{"formula": "a free-standing (10-10) film of 12 cation layers cut from α (corundum, R-3c) Al2O3", "case": "indexed on a 4.8 × 4.8 × 13.0 Å cell, with 3 × (O replaced by NH) on each face per 62 Å² cell", "xc": "r2SCAN+rVV10", "remark": "not checked against measurements", "surface stress σs parallel to the 4.75 Å side of the cell (+ tensile, − compressive) [N/m]": 3.13, "surface stress in the in-plane direction orthogonal to the 4.75 Å edge of the surface cell (positive values tensile) [N/m]": 2.64, "magnitude of the surface stress fxy (x along the 4.75 Å cell edge) [N/m]": 0.27}
{"formula": "Al2O3 on arsenic-terminated (001) GaAs", "case": "As atom (bonded to 1 H at 1.51 Å, 1 As at 2.45 Å and 2 Ga at 2.52 to 2.55 Å; 1.6 Å into the GaAs from the interface) in a stack", "xc": "r2SCAN ΔSCF on HSE06 geometries", "remark": "atoms' shifts narrowly missed their lab check; one small model of the interface", "As 3d binding energy shift relative to the average inside the GaAs layer [eV]": 1.25}
{"formula": "dissociation step MoO(OH)Br2(a) → MoOBr2(a) + OH(a) on the Si-terminated (10-11) slab of hexagonal MoSi2", "xc": "harmonic transition-state theory on RPBE//rev-vdW-DF2", "log₁₀ of the forward rate constant kf (s⁻¹) at 200 °C": 9.7, "log₁₀ of the forward rate constant kf (s⁻¹) at 300 °C": 10.3, "log₁₀ of the forward rate constant kf (s⁻¹) at 400 °C": 10.7, "log₁₀(k_−1/s⁻¹), reverse step, per site with θ = 1 for each reacting adsorbate, T = 300 °C": 3.2}
{"formula": "TiC/AlN/TiC stack in short circuit ((0001)-oriented wurtzite film, Ti-terminated (111) electrodes)", "case": "MFM stack with abrupt interfaces, single-domain FE of 8 cation layers, rock-salt-phase TiC strained to the FE lattice", "xc": "RPBE on r2SCAN+rVV10 geometries", "remark": "the same calculation in r2SCAN+rVV10 missed its lab check; includes any change in the interface's bonding", "ferroelectric modulation of the electron barrier height (polarisation away from minus towards the electrode) [eV]": -0.76}
{"formula": "(CH3)2AlCl adsorbed on the Si(111) surface with each topmost Si bonded to a single Cl", "case": "adsorbed as the whole molecule, 0.87 per square nanometre", "xc": "ωB97M-V//r2SCAN+rVV10", "remark": "not checked against measurements", "adsorption energy relative to half a free dimethylaluminum chloride molecule, [AlMe2Cl]2 [eV]": 0.26}
{"formula": "the reaction cyclo[C(C(CH)(CH3))CHCHC(CH3)CHCH]* → cyclo[C(C(CH)(CH3))CHCHC(CH2)CHCH]* + H* on Ru(10-11)", "xc": "rev-vdW-DF2", "remark": "this method missed its lab check", "Ea from the adsorbed reactant [eV]": 0.15}
{"formula": "O2 adsorbed on Al/Sc-terminated Al3Sc(111)", "xc": "detailed balance with unit sticking on r2SCAN+rVV10//rev-vdW-DF2", "remark": "the same calculation in rev-vdW-DF2 missed its lab check on binding energies; some starts fell apart, so it may be short-lived", "lg(k_des/s⁻¹) at T = 200 °C": -21.9, "lg(k_des/s⁻¹) at T = 300 °C": -15.3, "lg(k_des/s⁻¹) at T = 400 °C": -10.6}
{"formula": "GaN", "case": "boron–fluorine complex (B_Ga–F_i), charge -1, atom: B with 1 F at 1.37 Å and 3 N at 1.63 Å, part of the defect", "xc": "HSE06 ΔSCF on r2SCAN geometries", "remark": "such values missed their lab check, which had only other elements", "B 1s core-level shift with respect to B_Ga in the 0 charge state [eV]": -0.16}
{"formula": "a-Ta2O5 slab with 4.7 surface OH per nm²", "case": "reaction BuSH → SBu* + H* (by S-H scission; BuSH = butanethiol), surface cell area 1.27 nm²", "xc": "HSE06-D3(BJ)//r2SCAN+rVV10", "remark": "not checked against measurements; one patch of a glass that a learned potential made; the slab has a lower form", "energy change of reaction from isolated reactants to adsorbed products [eV]": -0.88}
{"formula": "gaseous LaS", "case": "name: lanthanum monosulfide", "xc": "binary-encounter-Bethe (BEB) theory on Hartree-Fock orbitals with an ωB97M-V threshold", "remark": "not checked against measurements; Hartree-Fock's electronic state may differ from DFT's", "maximum total electron-impact ionization cross section [Å²]": 12.6, "electron energy at which the ionization cross section peaks [eV]": 44}
{"formula": "monoclinic ZrO2(-111), hydroxylated (4.5 bridging OH per nm²)", "case": "reaction C6H11* + H2 → C6H12 + H* at a full inhibitor layer of 3-hexyne (bound by hexyne + H* → C6H11*; 3.0 per nm²), surface cell area 1.33 nm²", "xc": "optB88-vdW//r2SCAN+rVV10", "remark": "r2SCAN+rVV10 missed its lab check on layers' densities and losses; the reference surface relaxed to a lower form", "apparent barrier (transition state vs. separated reactants) [eV]": 2.61, "energy change of reaction from isolated reactants to adsorbed products [eV]": -0.49, "reaction energy to the fully separated products, referenced to the separated reactants [eV]": 0.32, "byproduct desorption energy, E_des [eV]": 0.81}
{"formula": "gaseous Ti(O)H2", "case": "name: dihydridooxotitanium", "xc": "ωB97M-V//ωB97X-D3(BJ)", "remark": "not checked against measurements", "IP_vert [eV]": 10.76, "vertical electron affinity (VEA) [eV]": 1.34, "EA (adiabatic) [eV]": 1.80, "anion vertical electron detachment energy (VEDE) [eV]": 2.13}
{"formula": "the reaction CHC* → C2* + H* on Si-terminated C49-TiSi2(021) (axes a < c < b)", "xc": "optB88-vdW//rev-vdW-DF2", "remark": "not checked against measurements", "reaction energy at infinite separation of the adsorbed species [eV]": 0.40}
{"formula": "Ge (Fd-3m) with Bi on 1.85% of the Ge sites (8.1×10²⁰ cm⁻³)", "case": "periodic array of neutral dopants, at the undoped r2SCAN lattice, no spin-orbit coupling, conduction band edge taken at L", "xc": "DFT-r2SCAN", "remark": "the same calculation in HSE06 missed its lab check; the sampled k-points may miss some valleys", "upward shift of the absorption onset energy (pristine host, same electron density, uniform neutralising background) [eV]": 0.513, "optical effective mass of the undoped host with the same number of electrons added in a jellium background [m₀]": 0.176, "bare plasma frequency ωp of the dopant-free host with equally many electrons in jellium [eV]": 2.52}
{"formula": "potassium–barium neutral-atom pair in isolation", "case": "lowest-energy state found, classical scattering from the repulsive branch, as a function of c.m. collision energy", "xc": "scalar-relativistic r2SCAN", "remark": "not checked against measurements", "momentum-transport cross section for collisions at 100 eV [Å²]": 5.19, "momentum-transport cross section for collisions at 300 eV [Å²]": 3.00, "momentum-transport cross section for collisions at 1000 eV [Å²]": 1.46, "momentum-transport cross section for collisions at 3000 eV [Å²]": 0.722}
{"formula": "a-Ga-Zn-O (cation ratio Ga:Zn = 1:5)", "case": "Zn atom (bonded to 4 O; 3.78 Å from the defect) at interstitial H (charge -1; as a hydroxyl; nearest metals Zn at 2.5 Å, Zn at 2.6 Å, Zn at 2.7 Å, Zn at 3.0 Å and Zn at 3.0 Å)", "xc": "HSE06 on r2SCAN geometries", "remark": "such values missed their lab check; a learned potential made the glass; it may ionize in a larger cell; metals trap two of the electrons, and in HSE06 such forms are almost never as stable as charge +1", "⁶⁷Zn quadrupolar coupling constant C_Q [MHz]": -19.3}
{"formula": "monoclinic HfO2", "case": "interstitial iridium (Ir_i), N↑ − N↓ equivalent to 0 μB at q = +1 and 1 μB at q = 0", "xc": "DFT-r2SCAN", "remark": "one charge is never the lowest (negative U); such values missed their lab check", "E(q = +1, Req of q = 0) − E(q = +1, Req of q = +1) [eV]": 1.92, "dimensionless Huang–Rhys coupling constant S for the defect relaxing in charge state +1 from its charge 0 geometry": 84, "effective mode energy in charge state +1, one-dimensional +1/0 configuration coordinate [meV]": 20, "effective mode energy in charge state 0, one-dimensional +1/0 configuration coordinate [meV]": 18}
{"formula": "first transition state in the aqueous cleavage of the In-N bond of [In(OH)3-NH2]⁻ (a cluster model of InN in an alkali) by HF2⁻", "case": "3 further explicit waters, etchant at 1 mol/L, a path on which the metal first binds the new group; at this point: In-F forms", "xc": "B3LYP-D4/C-PCM", "remark": "continuum solvation is poor at so high a charge", "In(central)–N(leaving) bond length [Å]": 2.204, "imaginary frequency (absolute value) [cm-1]": 85, "bond-forming In–F distance [Å]": 2.922, "∠(forming bond, bond to LG) [deg]": 74}
{"formula": "cleavage of bromine from surface-bound AlHBr2, with AlHBr and Br both staying adsorbed, on Al3Ta(110) terminated by aluminum", "xc": "RPBE//rev-vdW-DF2", "remark": "this method puts whole depositions too far uphill", "reaction energy at infinite separation of the adsorbed species [eV]": 0.44}
{"formula": "a-In–Ga–Zn–O with cation ratio In:Ga:Zn = 2:1:2", "case": "O atom (bonded to 2 In and 1 Zn; 3.91 Å from the defect) at an O vacancy (charge 0; the missing O was bonded to 1 In, 1 Ga and 1 Zn; nearest metals Zn at 1.7 Å, In at 1.8 Å, Ga at 2.4 Å, Zn at 2.9 Å and In at 3.2 Å)", "xc": "LAK on r2SCAN geometries", "remark": "such values missed their lab check; a learned potential made the glass", "¹⁷O quadrupolar coupling constant C_Q [MHz]": 2.14}
{"formula": "isolated Ru adatom on Rh(111) under 1.5% biaxial compressive strain", "xc": "transition-state theory on RPBE with PBEsol's prefactor", "remark": "not checked against measurements", "jump rate per path along the easiest diffusion direction at 25 °C [s⁻¹]": 6.5e+09, "jump rate per path along the easiest diffusion direction at 100 °C [s⁻¹]": 2.1e+10, "jump rate per path along the easiest diffusion direction at 250 °C [s⁻¹]": 8.1e+10}
{"formula": "β-Si3N4(0001) surface with 6.0 NH2 and 6.0 NH groups per nm²", "case": "etch step ClF3(g) → ClF2 (near the surface, with no covalent bond to it) + F (held as an anion, near the surface but with no covalent bond to it), with none of the surface's bonds parted (the first reaction of ClF3 near the Si-N back bond (to *NH) of (*N)2(*NH)SiF), 1.50 nm² supercell", "xc": "HSE06-D3(BJ)//r2SCAN+rVV10", "remark": "not checked against measurements; its electronic state is in doubt", "product energy with respect to the separated reactants [eV]": 0.15}
{"formula": "clean Co(0001) surface", "case": "surface Co atom (bonded to 9 Co, and to C of the adsorbate; 0.1 Å above the adsorbate-free surface's top heavy atom; one of 2 alike) beside reacted CoCp2 (split into C10H8Co (on Co) and 2 × H (on Co)), adsorbate coverage of 1.19 per nm²", "xc": "RPBE ΔSCF on r2SCAN+rVV10 geometries", "remark": "its lab check passed, but had no case like this; its calibration, in a metal, may not carry over; other products may be lower; about the mean of a spin-split line", "binding energy Eb of the cobalt 2p3/2 level with respect to the Fermi energy after calibration to one experimental line [eV]": 778.30}
{"formula": "a-In-Ga-O (cation ratio In:Ga = 1:1)", "case": "In atom (bonded to 5 O; to 6 O without the defect; 2.06 Å from the defect) at an O vacancy (charge +2; the missing O was bonded to 1 In and 2 Ga; nearest metals In at 2.1 Å, Ga at 2.2 Å, Ga at 2.3 Å, Ga at 2.7 Å and Ga at 3.2 Å)", "xc": "LAK on r2SCAN geometries", "remark": "such values missed their lab check, which had only other elements; a learned potential made the glass; includes a lasting rearrangement of the glass", "indium-115 quadrupolar coupling C_Q [MHz]": 313}
{"formula": "clean W(110) surface", "case": "W atom (in C5O5W; bonded to 5 C, and to 3 W of the surface) of the adsorbed product of the step W(CO)6 → W(CO)5* + CO*, adsorbate coverage of 0.88 per nm²", "xc": "r2SCAN on r2SCAN+rVV10 geometries", "remark": "the product may have lower forms", "Bader charge on W in the ground state [e]": 1.22, "Bader charge on W in the core-hole state, including the charge of the hole [e]": 0.80, "number of electrons gained by the adsorbate on core-hole formation from Bader analysis, which overestimates the charge transfer": 1.09}
{"formula": "neon–aluminum neutral-atom pair in isolation", "case": "lowest-lying state found, central collision (b = 0), energy in the centre-of-mass frame", "xc": "scalar-relativistic CCSD(T)", "remark": "not checked against measurements", "minimum approach distance at an energy of 1 eV [Å]": 1.928, "minimum approach distance at an energy of 3 eV [Å]": 1.546, "minimum approach distance at an energy of 10 eV [Å]": 1.236, "minimum approach distance at an energy of 30 eV [Å]": 1.006, "minimum approach distance at an energy of 100 eV [Å]": 0.777, "minimum approach distance at an energy of 300 eV [Å]": 0.535}
{"formula": "α-quartz SiO2", "sg": "P3221", "case": "Al on Si's site next to N on O's site, charge 0, spin 1, about C1 symmetry, nucleus: O with 1 Si at 1.59 Å and 1 Al at 1.70 Å, 2.71 Å from the atom with the most spin", "xc": "r2SCAN on HSE06 geometries", "¹⁷O quadrupole coupling constant [MHz]": -3.07, "Voronoi atomic spin population ρ [electrons]": 0.066}
{"formula": "cadmium-doped InAs (F-43m) with a dopant concentration of 6.6×10²⁰ atoms/cm³ (3.7% of the indium replaced)", "case": "ordered neutral dopants, r2SCAN+rVV10 lattice parameters of the pristine host, spin-orbit coupling neglected", "xc": "DFT-r2SCAN", "remark": "not checked against measurements", "energy of the VBM above the Fermi level for the undoped host at the same hole concentration, assuming rigid bands [eV]": 0.203, "density of states at the Fermi energy for a rigid-band model of the pristine host with equal hole density [per eV per cm³]": 5e+21}
{"formula": "cubic CoSi", "sg": "P213, cubic", "case": "indium on the cobalt site (In_Co)", "xc": "DFT-r2SCAN", "remark": "not checked against measurements; may not be converged with the cell's size", "formation energy above that of the most favorable In site, at the Co-rich extreme where the formation energy of a native defect falls to zero [eV]": 3.76, "formation energy above that of the most favorable In site, at the Si-rich extreme where the formation energy of a native defect falls to zero [eV]": 0.40, "relative formation energy of In (most stable site = 0) at chemical potentials midway between the two limits [eV]": 2.08}
{"formula": "the aqueous oxidation of the Si-H bond of Si(OSiH3)2(SiH3)-H (a cluster model of silicon's native oxide) by peracetic acid", "case": "3 further explicit waters, etchant at 1 mol/L, multistep oxidation", "xc": "PBE0-D3(BJ)/SMD//B3LYP-D4", "remark": "this method missed its lab check", "Gibbs free energy of the reactant complex relative to the separated reactants at 25 °C [kJ/mol]": 27.4, "first transition-state Gibbs energy referenced to infinitely separated reactants (silicon–oxygen bond formation and 2 hydrogen transfers, 25 °C) [kJ/mol]": 65.0, "ΔG(separated reactants → intermediate adduct) at 25 °C [kJ/mol]": 64.1, "Gibbs energy at 25 °C of the second activated complex (formation of H–O, scission of Si–H and O–O, transfer of hydrogen) taking the separated reactants as zero [kJ/mol]": 85.9, "ΔG of the product complex vs. separated reactants (25 °C) [kJ/mol]": -432.0}
{"formula": "gaseous 2,2,6,6-tetramethyl-3,5-heptanedione (enol) (Hthd)", "case": "C atom (bonded to 4 C; C-C 1.51 to 1.54 Å), free molecule", "xc": "HSE06 ΔSCF on r2SCAN+rVV10 geometries", "C 1s binding energy (referenced to the vacuum level, calibrated to one measured line) [eV]": 291.06, "C 1s CLS relative to C coordinated to 4 H in an isolated CH4 molecule [eV]": 0.22}
{"formula": "gas-phase reaction VI2 → VI + I", "xc": "CCSD(T)//PBE0-D3(BJ)", "remark": "the program warned about an electronic state; a large T1 diagnostic", "bond-breaking enthalpy at 298 K [kJ/mol]": 328.9}